Computed values

- CoSi2(111) (bare, Si-Co-Si termination), Br atom (in Br3Ti; bonded to Ti, and to Si of the surface; one of 2 alike) of reacted TiBr4 (split into Br3Ti (on Co and Si) and Br (on Co and Si)), coverage 0.91 per nm²: r2SCAN ΔSCF on r2SCAN+rVV10 geometries (remark: its lab check passed, but had no case like this; other products may be lower) Br 3d5/2 core-level binding energy (CLBE, Fermi-level reference, aligned to one measured peak) 68.80 eV
- gallium arsenide, (B_Ga–V_As) defect complex, charge 0, spin 1/2, about Cs symmetry, nucleus: Ga with 3 As at 2.50 to 2.62 Å and 1 Ga at 2.86 Å, 4.15 Å from the atom with the most spin, mean of 2 alike: HSE (remark: this charge is never the stable one) N↑ − N↓ in the atom's Voronoi cell 0.011 electrons, s-projected spin magnetization within the atom's PAW sphere 0.003 electrons, p-projected spin magnetization within the atom's PAW sphere 0.001 electrons, d-projected spin magnetization within the atom's PAW sphere 0.002 electrons
- Ga-Zn-O in the amorphous phase (Ga:Zn at. ratio 5:1), metal with a share of the trapped electrons at an O vacancy (charge 0): LAK ΔSCF on r2SCAN geometries (remark: not checked against measurements; a learned potential made the glass; some sites include a lasting rearrangement of the glass) mean Ga 2p core-level binding-energy shift over 60 Ga sites (relative to the Ga mean in the defect-free film) -0.40 eV, minimum Ga 2p core-level binding-energy shift over 60 Ga sites (relative to the Ga mean in the defect-free film) -1.02 eV, Ga 2p chemical shift with respect to the average Ga 2p binding energy in the defect-free film, highest of 60 sites where that atom is gallium 0.30 eV, 1σ of the Ga 2p CLS (N = 60 sites with Ga as that atom) 0.28 eV, Ga 2p core-level shift (CLS) averaged over the 50 sites with 3 O as bonded neighbours and referenced to the mean Ga binding energy in the defect-free film -0.41 eV, Ga 2p core-level shift (CLS) averaged over the 10 sites with 4 O as bonded neighbours and referenced to the mean Ga binding energy in the defect-free film -0.33 eV
- Hf-O bond breaking by H2O2(aq), without O-O scission, in HfO2 modeled as a Hf(OH)F2-OHf(OH)3 cluster, 3 further explicit waters, etchant at 1 mol/L, an alternative to the lowest path found, a path on which the metal first binds the new group: PBE0-D3(BJ)/SMD//B3LYP-D4 (remark: this method missed its lab check; the metal has fewer neighbors than in many solids, so may react far more easily than its film; the metal may hold too few waters; ωB97M-V's barriers on metals are below measured ones; forms with a further bridge, which can be much lower, were left out) maximum Gibbs energy rise from the reactants or any minimum to a later transition state at 25 °C 59.9 kJ mol⁻¹
- clean InP(110), etch step *PH2 + *PH → *P + PH3(g) (PH3 forming from PH2 and a neighbouring PH; once the site has reacted with 3 HBr), 1.47 nm² cell: RPBE//r2SCAN+rVV10 (remark: not checked against measurements; the initial surface may have a lower form; the reference surface relaxed to a lower form) energy of reaction to the adsorbed products, desorption energy not included 0.63 eV
- cubic silicon carbide (F-43m), interstitial Al at the Si-core 90° Lomer dislocation, Burgers vector 1/2⟨110⟩, line along ⟨110⟩, glide plane (001), core structure: 5/7 ring, one defect per 12.3 Å of line: HSE06 on r2SCAN geometries (remark: not checked against measurements; the crystal between the cell's cores is strongly sheared) thermodynamically stable defect charge state at the core, midgap Fermi level 1 e, most stable charge state in the bulk with the Fermi level at mid-gap 3 e, core-site defect level (+3/+1) above bulk E_v 1.11 eV, core-site defect level (+1/0) above bulk E_v 1.68 eV, core-site defect level (0/-1) above bulk E_v 2.06 eV
- monoclinic hafnium oxide (P2_1/c), (In_Hf–S_O) defect complex, charge 0, spin 1/2, on the O site with 3 Hf at a mean 2.08 Å, about C1 symmetry, nucleus: Hf with 7 O at 2.07 to 2.24 Å and 1 S at 2.82 Å, 2.82 Å from the atom with the most spin: DD-PBE0 on HSE06 geometries (remark: this charge is never the stable one; the isotropic part lacks core polarization) ¹⁷⁷Hf isotropic hyperfine parameter a_iso -12.3 MHz, ¹⁷⁷Hf anisotropic hyperfine parameter b (A∥ = a + 2b) 0.36 MHz
- reaction Ni(acac)2* → Ni(CH3C(O)CC(CH3)O)(acac)* + H* on Al/Ni-terminated NiAl(110) precovered with 3.0 C2H5 per nm², 1.64 nm² cell, acac: acetylacetonate: harmonic transition-state theory on r2SCAN+rVV10//rev-vdW-DF2 (remark: the same calculation in rev-vdW-DF2 missed its lab check on clean surfaces' barriers; may be too fast, as any rise to the separated fragments isn't counted) log10 of the forward rate constant in s⁻¹ at 200 °C -12.1, log10 of the forward rate constant in s⁻¹ at 300 °C -8.0, log10 of the forward rate constant in s⁻¹ at 400 °C -5.2
- wurtzite AlN (P63mc), Si on Al's site next to a vacancy of Al, net spin 1 μB at charge -1 and 0 μB at charge -2, in a metastable form at charge -1: HISS (remark: such values missed their lab check) E_em^vert (e⁻ capture, initial q = -1) 2.68 eV, E_abs for electron photoemission to the conduction band from q = -2 (vertical) 4.52 eV, vertical emission energy for recombination of a valence band hole with the defect in charge state -2 2.10 eV, vertical absorption energy for exciting a valence band electron to the defect at charge -1 3.94 eV
- CH2C adsorbed on the Al/Cu-terminated (101) surface of θ-CuAl2: RPBE//rev-vdW-DF2 (remark: the same calculation in rev-vdW-DF2 missed its lab check; the surface itself rearranges) formation energy referenced to gas-phase CH4 and H2 3.38 eV
- dissociation of adsorbed CH3CH2CH2C into adsorbed CH3CH2CHC and H on Ni/Si-terminated NiSi(010) (b < a < c setting): r2SCAN+rVV10//rev-vdW-DF2 (remark: the same calculation in rev-vdW-DF2 missed its lab check) barrier height from the adsorbed reactant to the transition state 0.57 eV
- vacancy-compensated antipolar Pbca-HfO2 (12.5 cation% Gd, 6.25 cation% Si, 3.12% of O sites vacant), stress-free, one quasi-random Hf26Gd4Si2O62 cell: r2SCAN+rVV10 mean Bader charge on Gd atoms 2.21 e, mean Bader charge on Hf atoms 2.72 e, mean Bader charge on Si atoms 3.31 e, mean Bader charge on O atoms -1.39 e
- In-Ga-Zn oxide (amorphous, 4:2:3 metal atomic ratio), O atom (bonded to 3 In and 1 Zn; 3.17 Å from the defect) at an O vacancy holding one H (charge -1; as H on metal; the missing O was bonded to 1 In, 1 Ga and 2 Zn; nearest metals Ga at 1.7 Å, Zn at 1.9 Å, Zn at 1.9 Å, In at 2.6 Å and Ga at 3.2 Å): LAK on r2SCAN geometries (remark: such values missed their lab check; a learned potential made the glass; metals trap two of the electrons, and in HSE06 such forms are almost never as stable as charge +1) oxygen-17 quadrupolar coupling C_Q 2.91 MHz
- hydroxylated cubic bixbyite Y2O3(111) with 3.1 bridging OH groups per nm², reaction O-H* + TiCl4 → O-TiCl3* + HCl (first ligand exchange), 1.94 nm² cell: transition-state theory on r2SCAN+rVV10 (remark: this method missed its lab check on barriers; a lower path may exist; the products lie above the transition state) log10 of the rate constant in s⁻¹ from the adsorbed state at 100 °C 3.2, log10 of the rate constant in s⁻¹ from the adsorbed state at 200 °C 5.2, log10 of the rate constant in s⁻¹ from the adsorbed state at 300 °C 6.5, log10 of the rate constant in s⁻¹ from the adsorbed state at 400 °C 7.4
- H-capped Ge(111) (every first-layer Ge bearing a single H), ordered monolayer of the alkene C12H7F17 (Ge-H* + R-CH=CH2 → Ge-CH2CH2R*, R = 1H,1H,2H,2H-perfluorodecyl), 2.89 molecules per nm², 2 per cell: r2SCAN+rVV10 on rev-vdW-DF2 geometries (remark: this kind of calculation missed its lab check; such changes were mostly too negative) coating-induced vacuum level shift without band bending 0.60 eV
- conversion of the ring species cyclo[C(CHC)CHCHCHCH]* to cyclo[C(CC)CHCHCHCH]* with release of H* onto Al/Ru-terminated RuAl(110): optB88-vdW//rev-vdW-DF2 (remark: the same calculation in rev-vdW-DF2 missed its lab check) barrier height from the adsorbed reactant to the transition state 0.80 eV
- single W adatom on the Cu(111) surface whose outermost layer is one-quarter Au: r2SCAN+rVV10 (remark: the added element's arrangement is assumed) ΔE_ex (exchange with a surface atom) -1.615 eV
- initially bare rutile GeO2(110), after replacing 0.9 O per nm² by S, 1.07 nm² cell: r2SCAN+rVV10 (remark: sensitive to the slab's thickness) number of cleaved back bonds in the supercell 0
- hexagonal cobalt (P6_3/mmc), under a constant hydrostatic tension of 2 GPa, in shear on (0001) along [1-100], other stresses relaxed, stress and strain counted from the hydrostatic state: RPBE true shear stress τ at γ = 1.4% 1.23 GPa, true shear stress τ at γ = 3.5% 2.98 GPa, true shear stress τ at γ = 5.2% 4.25 GPa, true shear stress τ at γ = 6.1% 4.71 GPa, true shear stress τ at γ = 7% 5.06 GPa, true shear stress τ at γ = 8.8% 5.17 GPa
- alpha-quartz SiO2 (P3221), P on Si's site next to interstitial O, net spin 1 μB at charge 0 and 0 μB at charge -1, in a metastable form at charge 0: HISS (remark: this method missed its lab check) E(0/−) - E_VBM 3.49 eV, E_CBM - E(0/−) 5.49 eV
- In-Ga-Zn oxide (amorphous, 1:3:6 metal atomic ratio), Ga atom (bonded to 4 O at 1.84 to 1.90 Å), defect-free, quenched sample 8: LAK on r2SCAN geometries (remark: such values missed their lab check; a learned potential made the glass) ⁷¹Ga quadrupole coupling C_Q (eQV_zz/h) 20.5 MHz
- AlAs:Be (F-43m, [Be] = 1.4×10²¹ cm⁻³, 6.25% of the Al sublattice), periodic array of neutral dopants, at the undoped r2SCAN lattice, no spin-orbit coupling: r²SCAN (remark: not checked against measurements) rigid-band E_V − E_F of the undoped host at the same hole density 0.228 eV, DOS at the Fermi level in the rigid-band approximation (undoped host, same hole density) 9e+21 per eV per cm³
- non-crystalline Ga2O3, Ga atom (with a share of the trapped electrons; neighbours O at 1.88, 1.94 and 1.94 Å; nearest metal Ga at 2.41 Å; 3.41 Å from the defect) at interstitial H (charge -1; as a hydroxyl; nearest metals Ga at 2.4 Å, Ga at 2.5 Å, Ga at 2.7 Å, Ga at 3.3 Å and Ga at 3.3 Å): HSE06 on r2SCAN geometries (remark: such values missed their lab check; a learned potential made the glass; metals trap two of the electrons; includes a lasting rearrangement of the glass) ⁷¹Ga quadrupole coupling C_Q (eQV_zz/h) 27.1 MHz, quadrupole asymmetry parameter η 0.78
- gaseous GaCl2(OCH2CF3), name: dichloro(2,2,2-trifluoroethoxo)gallium: G0W0@ωB97X-D3(BJ)//ωB97X-D3(BJ) (remark: not checked against measurements) vertical ionization energy from occupied level 20 (counted from the HOMO, degenerate levels as one) 25.3 eV, vertical ionization energy from occupied level 21 (counted from the HOMO, degenerate levels as one) 25.5 eV, vertical ionization energy from occupied level 22 (counted from the HOMO, degenerate levels as one) 28.1 eV, vertical ionization energy from occupied level 23 (counted from the HOMO, degenerate levels as one) 28.1 eV, vertical ionization energy from occupied level 24 (counted from the HOMO, degenerate levels as one) 31.9 eV, vertical ionization energy from occupied level 25 (counted from the HOMO, degenerate levels as one) 38.9 eV